Relaxed structures from a DFT study of Co(acac)3 adsorbed on Co/Si-terminated CoSi(100) precovered with 10.2 H per nm²

They can include metastable forms and reference structures, such as a clean host or a free molecule. Learned potentials proposed many of the starting structures, and made any amorphous part.

A slab (C15Co65H37O6Si64), relaxed in rev-vdW-DF2 with the first 64 atoms held:
187
Lattice="12.4992 0 0 0 12.4992 0 0 0 30" pbc="T T F"
Co 0 2.219 6
Co 6.25 2.219 6
Co 3.125 5.344 6
Co 9.374 5.344 6
Co 0 8.469 6
Co 6.25 8.469 6
Co 3.125 11.594 6
Co 9.374 11.594 6
Si 0.983 0 6.055
Si 7.232 0 6.055
Si 4.107 3.125 6.055
Si 10.357 3.125 6.055
Si 0.983 6.25 6.055
Si 7.232 6.25 6.055
Si 4.107 9.374 6.055
Si 10.357 9.374 6.055
Si 4.687 0.58 6.874
Si 10.937 0.58 6.874
Co 2.468 1.562 6.929
Co 8.718 1.562 6.929
Si 1.562 3.704 6.874
Si 7.812 3.704 6.874
Co 5.593 4.687 6.929
Co 11.842 4.687 6.929
Si 4.687 6.829 6.874
Si 10.937 6.829 6.874
Co 2.468 7.812 6.929
Co 8.718 7.812 6.929
Si 1.562 9.954 6.874
Si 7.812 9.954 6.874
Co 5.593 10.937 6.929
Co 11.842 10.937 6.929
Co 4.687 2.468 8.21
Co 10.937 2.468 8.21
Co 1.562 5.593 8.21
Co 7.812 5.593 8.21
Co 4.687 8.718 8.21
Co 10.937 8.718 8.21
Co 1.562 11.842 8.21
Co 7.812 11.842 8.21
Si 0.58 1.562 8.264
Si 6.829 1.562 8.264
Si 3.704 4.687 8.264
Si 9.954 4.687 8.264
Si 0.58 7.812 8.264
Si 6.829 7.812 8.264
Si 3.704 10.937 8.264
Si 9.954 10.937 8.264
Co 5.344 0 9.139
Co 11.594 0 9.139
Si 3.125 0.983 9.084
Si 9.374 0.983 9.084
Co 2.219 3.125 9.139
Co 8.469 3.125 9.139
Si 0 4.107 9.084
Si 6.25 4.107 9.084
Co 5.344 6.25 9.139
Co 11.594 6.25 9.139
Si 3.125 7.232 9.084
Si 9.374 7.232 9.084
Co 2.219 9.374 9.139
Co 8.469 9.374 9.139
Si 0 10.357 9.084
Si 6.25 10.357 9.084
Co 6.252 2.21 10.423
Co 12.482 2.207 10.434
Co 3.125 5.336 10.417
Co 9.402 5.339 10.435
Co 6.268 8.472 10.431
Co 12.48 8.462 10.431
Co 3.138 11.59 10.413
Co 9.383 11.587 10.415
Si 0.986 0.004 10.48
Si 7.239 0.007 10.469
Si 4.117 3.129 10.488
Si 10.351 3.134 10.492
Si 0.979 6.249 10.466
Si 7.25 6.256 10.48
Si 4.118 9.381 10.483
Si 10.35 9.37 10.505
Si 4.691 0.581 11.288
Si 10.943 0.559 11.289
Co 2.494 1.557 11.339
Co 8.746 1.555 11.349
Si 1.562 3.68 11.278
Si 7.809 3.686 11.305
Co 5.606 4.668 11.343
Si 4.702 6.823 11.261
Si 10.95 6.803 11.331
Co 2.481 7.821 11.328
Si 7.823 9.935 11.312
Si 1.568 9.954 11.266
Co 11.843 4.671 11.368
Co 8.766 7.816 11.366
Co 11.83 10.914 11.385
Co 5.574 10.951 11.352
Co 1.572 5.591 12.575
Co 7.846 5.606 12.577
Co 4.744 8.711 12.629
Co 1.594 11.819 12.572
Co 7.821 11.84 12.568
Co 10.939 2.438 12.66
Co 4.754 2.459 12.658
Si 0.57 7.819 12.687
Co 10.94 8.676 12.728
Si 0.602 1.468 12.776
Si 6.854 1.477 12.763
Si 3.682 4.668 12.764
Si 6.888 7.782 12.768
Si 3.698 10.88 12.834
Si 9.91 10.902 12.795
Si 9.944 4.691 12.858
Co 5.272 6.228 13.424
Si 3.164 7.143 13.417
Si 6.289 10.324 13.45
Si 3.183 0.889 13.476
Si 9.421 0.864 13.49
Co 2.213 3.047 13.477
Co 8.388 3.033 13.528
Si 0.077 3.948 13.456
Co 2.184 9.295 13.505
Si 0.079 10.273 13.508
Co 5.311 12.439 13.539
Co 11.58 12.415 13.513
Si 6.31 4.122 13.55
Co 11.648 6.129 13.572
Si 9.451 7.118 13.597
Co 8.358 9.354 13.633
H 0.801 6.288 13.817
H 11.222 2.92 14.113
H 5.156 2.981 14.118
H 4.974 7.669 14.079
H 11.32 9.081 14.159
H 2.4 1.946 14.637
H 2.633 3.904 14.618
H 2.401 8.152 14.613
H 11.834 11.323 14.646
H 8.761 1.905 14.661
H 7.648 3.609 14.738
H 5.577 5.148 14.677
H 5.518 11.384 14.676
H 5.398 0.673 14.826
H 11.796 0.703 14.754
H 2.346 10.078 14.761
O 9.039 7.244 15.329
C 8.109 8.348 15.383
H 1.796 5.922 15.492
H 6.359 7.076 15.518
O 11.68 6.403 15.646
C 8.685 9.627 15.719
C 6.807 7.945 16.019
H 6.082 8.773 15.988
H 7.975 10.426 15.958
C 12.302 5.327 16.128
C 1.276 5.46 16.34
C 9.963 9.809 16.322
H 9.832 11.975 16.307
H 1.746 4.498 16.575
O 10.824 8.891 16.553
C 11.623 4.228 16.654
Co 10.276 7.062 16.811
H 12.197 3.321 16.854
C 10.3 11.166 16.882
H 11.387 11.311 16.916
C 10.27 4.255 17.04
H 8.565 2.965 17.058
O 9.579 5.327 17.142
H 6.999 7.669 17.064
H 10.131 2.101 17.177
H 1.381 6.143 17.201
C 9.576 2.997 17.485
H 9.921 11.202 17.919
O 8.971 7.72 17.999
O 11.607 6.926 18.142
H 9.476 3.004 18.583
C 9.185 8.118 19.195
C 11.545 7.435 19.312
H 7.582 9.538 19.271
H 1.1 7.943 19.597
H 7.181 7.947 19.933
C 10.41 8.041 19.867
C 7.975 8.706 19.875
H 0.678 6.301 20.112
C 0.326 7.342 20.099
H 10.472 8.43 20.881
H 8.206 9.065 20.885
H 0.204 7.7 21.128

A slab (C15Co65H37O6Si64), relaxed in rev-vdW-DF2 with the first 64 atoms held:
187
Lattice="12.4992 0 0 0 12.4992 0 0 0 30" pbc="T T F"
Co 0 2.219 6
Co 6.25 2.219 6
Co 3.125 5.344 6
Co 9.374 5.344 6
Co 0 8.469 6
Co 6.25 8.469 6
Co 3.125 11.594 6
Co 9.374 11.594 6
Si 0.983 0 6.055
Si 7.232 0 6.055
Si 4.107 3.125 6.055
Si 10.357 3.125 6.055
Si 0.983 6.25 6.055
Si 7.232 6.25 6.055
Si 4.107 9.374 6.055
Si 10.357 9.374 6.055
Si 4.687 0.58 6.874
Si 10.937 0.58 6.874
Co 2.468 1.562 6.929
Co 8.718 1.562 6.929
Si 1.562 3.704 6.874
Si 7.812 3.704 6.874
Co 5.593 4.687 6.929
Co 11.842 4.687 6.929
Si 4.687 6.829 6.874
Si 10.937 6.829 6.874
Co 2.468 7.812 6.929
Co 8.718 7.812 6.929
Si 1.562 9.954 6.874
Si 7.812 9.954 6.874
Co 5.593 10.937 6.929
Co 11.842 10.937 6.929
Co 4.687 2.468 8.21
Co 10.937 2.468 8.21
Co 1.562 5.593 8.21
Co 7.812 5.593 8.21
Co 4.687 8.718 8.21
Co 10.937 8.718 8.21
Co 1.562 11.842 8.21
Co 7.812 11.842 8.21
Si 0.58 1.562 8.264
Si 6.829 1.562 8.264
Si 3.704 4.687 8.264
Si 9.954 4.687 8.264
Si 0.58 7.812 8.264
Si 6.829 7.812 8.264
Si 3.704 10.937 8.264
Si 9.954 10.937 8.264
Co 5.344 0 9.139
Co 11.594 0 9.139
Si 3.125 0.983 9.084
Si 9.374 0.983 9.084
Co 2.219 3.125 9.139
Co 8.469 3.125 9.139
Si 0 4.107 9.084
Si 6.25 4.107 9.084
Co 5.344 6.25 9.139
Co 11.594 6.25 9.139
Si 3.125 7.232 9.084
Si 9.374 7.232 9.084
Co 2.219 9.374 9.139
Co 8.469 9.374 9.139
Si 0 10.357 9.084
Si 6.25 10.357 9.084
Co 6.245 2.213 10.428
Co 12.487 2.198 10.43
Co 3.122 5.333 10.417
Co 9.401 5.343 10.436
Co 6.265 8.476 10.434
Co 12.482 8.459 10.426
Co 3.137 11.589 10.413
Co 9.381 11.589 10.416
Si 7.236 0.012 10.47
Si 4.114 3.13 10.486
Si 10.351 3.134 10.497
Si 0.981 6.242 10.462
Si 7.25 6.262 10.48
Si 4.117 9.381 10.482
Si 10.351 9.371 10.507
Si 0.989 12.494 10.475
Si 4.691 0.586 11.293
Si 10.94 0.562 11.287
Co 2.506 1.545 11.337
Co 8.743 1.56 11.35
Si 1.557 3.666 11.285
Si 7.806 3.693 11.304
Co 5.603 4.673 11.344
Si 4.702 6.827 11.264
Si 10.949 6.808 11.332
Co 2.49 7.808 11.319
Si 1.567 9.939 11.27
Si 7.822 9.938 11.314
Co 11.842 4.674 11.355
Co 8.768 7.82 11.369
Co 11.831 10.916 11.383
Co 5.568 10.954 11.357
Co 1.583 5.584 12.577
Co 7.846 5.618 12.575
Co 4.729 8.728 12.637
Co 1.594 11.802 12.571
Co 7.816 11.848 12.566
Co 10.954 2.435 12.666
Co 4.72 2.482 12.673
Si 0.573 7.795 12.668
Co 10.956 8.684 12.734
Si 0.6 1.436 12.752
Si 6.845 1.492 12.765
Si 3.679 4.662 12.761
Si 6.887 7.792 12.77
Si 3.692 10.875 12.845
Si 9.899 10.908 12.789
Si 9.935 4.702 12.862
Si 0.045 3.975 13.438
Co 5.283 6.246 13.417
Si 3.173 7.128 13.419
Si 3.187 0.865 13.484
Si 9.418 0.872 13.491
Co 2.132 2.986 13.493
Co 8.377 3.043 13.523
Co 2.135 9.247 13.514
Si 0.062 10.285 13.51
Si 6.287 10.332 13.455
Co 11.575 12.412 13.512
Co 5.319 12.453 13.532
Si 6.306 4.132 13.552
Co 11.656 6.136 13.571
Si 9.463 7.127 13.605
Co 8.355 9.36 13.635
H 0.812 6.237 13.825
H 11.309 2.94 14.127
H 5.13 3.001 14.129
H 4.99 7.665 14.092
H 11.367 9.104 14.168
H 2.525 8.142 14.633
H 11.798 0.711 14.747
H 2.56 1.921 14.659
H 8.767 1.919 14.657
H 1.284 3.469 14.677
H 7.649 3.621 14.74
H 5.58 5.153 14.674
H 1.382 9.804 14.731
H 11.824 11.331 14.652
H 5.535 11.395 14.674
H 5.386 0.694 14.815
O 9.071 7.263 15.341
H 1.903 5.638 15.359
C 8.125 8.353 15.39
H 6.394 7.058 15.526
O 11.743 6.455 15.658
C 8.677 9.645 15.72
C 6.83 7.932 16.028
H 6.094 8.75 16.001
H 7.951 10.428 15.961
C 12.4 5.431 16.199
C 1.384 5.582 16.328
C 9.955 9.859 16.31
H 9.772 12.023 16.301
O 10.842 8.962 16.529
C 11.757 4.338 16.773
Co 10.331 7.126 16.817
H 8.838 2.891 16.886
H 1.818 4.754 16.902
H 1.559 6.535 16.852
C 10.258 11.222 16.874
H 11.341 11.394 16.912
H 12.358 3.464 17.027
C 10.391 4.329 17.119
H 7.03 7.657 17.073
O 9.669 5.381 17.176
H 10.383 2.191 17.452
C 9.711 3.054 17.535
H 9.874 11.246 17.911
O 9.018 7.771 18.004
O 11.678 7.049 18.138
H 9.343 3.147 18.568
C 9.229 8.177 19.199
C 11.609 7.565 19.304
H 7.585 9.549 19.284
H 1.146 8.149 19.569
H 7.235 7.947 19.949
C 10.458 8.136 19.864
C 8.006 8.73 19.886
H 0.791 6.494 20.09
C 0.4 7.521 20.08
H 10.515 8.534 20.876
H 8.232 9.095 20.894
H 0.274 7.877 21.109

A slab (C15Co65H37O6Si64), relaxed in rev-vdW-DF2 with the first 64 atoms held:
187
Lattice="12.4992 0 0 0 12.4992 0 0 0 30" pbc="T T F"
Co 0 2.219 6
Co 6.25 2.219 6
Co 3.125 5.344 6
Co 9.374 5.344 6
Co 0 8.469 6
Co 6.25 8.469 6
Co 3.125 11.594 6
Co 9.374 11.594 6
Si 0.983 0 6.055
Si 7.232 0 6.055
Si 4.107 3.125 6.055
Si 10.357 3.125 6.055
Si 0.983 6.25 6.055
Si 7.232 6.25 6.055
Si 4.107 9.374 6.055
Si 10.357 9.374 6.055
Si 4.687 0.58 6.874
Si 10.937 0.58 6.874
Co 2.468 1.562 6.929
Co 8.718 1.562 6.929
Si 1.562 3.704 6.874
Si 7.812 3.704 6.874
Co 5.593 4.687 6.929
Co 11.842 4.687 6.929
Si 4.687 6.829 6.874
Si 10.937 6.829 6.874
Co 2.468 7.812 6.929
Co 8.718 7.812 6.929
Si 1.562 9.954 6.874
Si 7.812 9.954 6.874
Co 5.593 10.937 6.929
Co 11.842 10.937 6.929
Co 4.687 2.468 8.21
Co 10.937 2.468 8.21
Co 1.562 5.593 8.21
Co 7.812 5.593 8.21
Co 4.687 8.718 8.21
Co 10.937 8.718 8.21
Co 1.562 11.842 8.21
Co 7.812 11.842 8.21
Si 0.58 1.562 8.264
Si 6.829 1.562 8.264
Si 3.704 4.687 8.264
Si 9.954 4.687 8.264
Si 0.58 7.812 8.264
Si 6.829 7.812 8.264
Si 3.704 10.937 8.264
Si 9.954 10.937 8.264
Co 5.344 0 9.139
Co 11.594 0 9.139
Si 3.125 0.983 9.084
Si 9.374 0.983 9.084
Co 2.219 3.125 9.139
Co 8.469 3.125 9.139
Si 0 4.107 9.084
Si 6.25 4.107 9.084
Co 5.344 6.25 9.139
Co 11.594 6.25 9.139
Si 3.125 7.232 9.084
Si 9.374 7.232 9.084
Co 2.219 9.374 9.139
Co 8.469 9.374 9.139
Si 0 10.357 9.084
Si 6.25 10.357 9.084
Co 0.01 2.221 10.419
Co 6.261 2.22 10.419
Co 3.134 5.347 10.42
Co 9.387 5.346 10.419
Co 0.011 8.47 10.42
Co 6.258 8.47 10.421
Co 3.135 11.595 10.419
Co 9.385 11.595 10.42
Si 0.985 0.004 10.488
Si 7.235 0.005 10.489
Si 4.111 3.129 10.489
Si 10.36 3.13 10.49
Si 0.985 6.256 10.492
Si 7.236 6.254 10.489
Si 4.108 9.379 10.491
Si 10.36 9.379 10.49
Si 4.695 0.567 11.289
Si 10.945 0.567 11.289
Si 1.571 3.692 11.288
Si 7.822 3.69 11.289
Si 4.694 6.817 11.293
Si 10.948 6.817 11.291
Si 1.571 9.941 11.289
Si 7.821 9.942 11.287
Co 2.465 1.56 11.362
Co 8.715 1.561 11.364
Co 5.591 4.685 11.362
Co 11.841 4.687 11.365
Co 2.464 7.809 11.369
Co 8.715 7.81 11.364
Co 5.588 10.937 11.362
Co 11.839 10.937 11.362
Co 4.718 2.447 12.59
Co 10.967 2.446 12.591
Co 1.594 5.572 12.594
Co 7.846 5.568 12.588
Co 4.708 8.7 12.595
Co 10.964 8.697 12.594
Co 1.593 11.822 12.59
Co 7.841 11.822 12.591
Si 0.578 1.505 12.837
Si 6.828 1.506 12.839
Si 3.706 4.634 12.836
Si 9.954 4.629 12.842
Si 6.825 7.755 12.834
Si 3.701 10.88 12.842
Si 9.952 10.878 12.841
Si 0.578 7.753 12.854
Si 3.199 0.892 13.478
Si 9.449 0.89 13.478
Co 2.208 3.046 13.528
Co 8.458 3.045 13.54
Si 0.074 4.014 13.477
Si 6.325 4.013 13.477
Co 5.351 6.168 13.532
Co 11.587 6.166 13.542
Si 3.198 7.142 13.495
Si 9.45 7.138 13.478
Co 2.196 9.293 13.542
Co 8.444 9.294 13.537
Si 0.074 10.269 13.472
Si 6.318 10.266 13.469
Co 5.332 12.422 13.539
Co 11.582 12.421 13.54
H 2.447 1.958 14.664
H 8.696 1.953 14.668
H 5.548 5.066 14.664
H 11.82 5.082 14.675
H 5.641 6.978 14.742
H 2.427 8.228 14.683
H 8.685 8.197 14.661
H 5.586 11.335 14.665
H 11.844 11.34 14.668
H 5.436 0.698 14.8
H 11.687 0.695 14.802
H 2.308 3.845 14.768
H 8.573 3.827 14.795
H 11.738 6.925 14.808
H 2.202 10.027 14.831
H 8.487 10.075 14.796
H 11.156 8.999 15.846
H 5.107 8.78 16.021
H 4.166 10.243 16.476
H 10.312 10.423 16.546
H 4.289 6.644 16.604
H 3.418 4.485 16.725
C 4.595 9.3 16.842
C 10.755 9.444 16.768
H 1.673 4.346 17.12
H 9.959 8.771 17.127
C 3.507 7.061 17.235
C 2.65 4.705 17.477
C 3.513 8.449 17.454
H 5.334 9.549 17.621
C 2.566 6.177 17.786
C 11.83 9.526 17.817
O 0.088 8.498 17.878
O 2.67 9.094 18.163
H 2.881 4.152 18.401
H 11.221 11.476 18.448
O 1.609 6.5 18.569
C 11.91 10.656 18.645
Co 1.37 8.249 19.234
C 0.307 10.793 19.713
O 1.151 9.912 20.095
H 12.063 0.277 20.191
O 12.456 7.564 20.276
H 1.319 0.027 20.45
O 2.765 7.903 20.456
C 0.324 12.062 20.527
H 10.934 5.703 21.404
C 0.129 7.008 21.413
C 2.587 7.308 21.573
H 0.16 11.82 21.587
H 4.588 6.572 21.776
C 11.363 6.487 22.046
C 1.358 6.854 22.073
H 10.622 7.297 22.108
C 3.847 7.116 22.379
H 4.28 8.099 22.614
H 11.541 6.077 23.047
H 1.355 6.359 23.041
H 3.662 6.57 23.311
